Computed values

| compound | space group | system | theory | remark | result |
|---|---|---|---|---|---|
| Au₂PtLa₈ | - | thin (110)-oriented layer, ~10 Å thick, indexed on the ordered crystal's axes, outermost La replaced by Y | r2SCAN | - | work function Φ 2.94 eV |
| monoclinic PdPtSeS₃ | Cm | - | rev-vdW-DF2 | - | E_mix (ref. PtPdS₄ and PtPdSe₄, both C2/m) 6.415 meV atom⁻¹ |
| wolframite nickel tungstate | - | phosphorus substitutional on nickel, 1 of 4 replaced | r²SCAN+rVV10 | not the ground state | substitution energy 1.88 eV |
| CoNiGe | - | (10-10) film, about 11 Å thick (on the ordered crystal's own axes), with Pt for the outermost Co | PBEsol | - | nearest-neighbor distance averaged over all atoms 2.378 angstrom; thickness between the outermost atoms 9.864 angstrom; first-neighbor distance from a substitutional site to the film's host atoms 2.438 angstrom |
| triclinic CoBaP₂O₇ | P1̄ | silicon substitutional on phosphorus (site 1 of 2), 1 of 12 replaced | r2SCAN | doubtful | substitution energy 0.05 eV |
| monoclinic YP₅ (yttrium pentaphosphide) | P2₁/m | hafnium substitutional on yttrium, 1 of 6 replaced | r²SCAN+SOC | - | calculated widest band gap in the vicinity of the Fermi level 0.347 eV; calculated energy gap between occupied and unoccupied states 0.000 eV |
| orthorhombic SnPb₃S₄ | Pmn2₁ | neutral antisite tin on the lead sublattice (site 1 of 2), cell size N_atoms = 32 | HSE06 | - | average outward movement of the atoms coordinating the defect site -0.017 angstrom; max. displacement of host atoms 0.123 angstrom |
| monoclinic MoTiZr₃C₅ | Cm | neutral carbon vacancy defect (site 5 of 5), 30-atom supercell, referenced to the pure elements | r2SCAN | - | defect formation energy -0.57 eV |
| Zr2Si | P-62m | (10-10) surface, 19.0 Å film | AM05 | - | work function Φ 2.96 eV |
| triclinic Ga₃Ca₃Si | P1̄ | - | HSE06 | - | mean density of states in a window of roughly ±0.4 eV centred on EF 0.397 states/eV per atom |
| CaBiBS4 | P-1 | neutral Ca interstitial, 28-atom cell, from the pure elements | optB88-vdW | doubtful: it includes the strain energy of another functional's geometry | defect formation energy -1.78 eV |
| triclinic Pd₂CoGe₇Sb | P1 | - | PBEsol | - | formation enthalpy -0.11 eV atom⁻¹ |
| SrNiAgGe | P4/nmm | - | PBEsol | - | elastic stiffness c33 71.72 GPa; elastic stiffness c44 11.67 GPa; ν_VRH 0.348; speed of sound (longitudinal, polycrystalline) 3.478 km s⁻¹; vt (polycrystal) 1.677 km s⁻¹; θD from elastic constants 203.0 K |
| Nb3Rh7 | C2/m | (100) surface, 13.7 Å film | r2SCAN | - | nearest-neighbor distance averaged over all atoms 2.608 angstrom; distance between the top and bottom atomic planes of the slab 12.12 angstrom; minimum distance between any two atoms 2.490 angstrom |
| monoclinic TaHfS₂Se₂ | Cm | - | HISS | - | calculated E_gap 0.00 eV |
| orthorhombic PdCs₂Te₂ | Pbam | - | HISS | - | θD from elastic constants 105.9 K |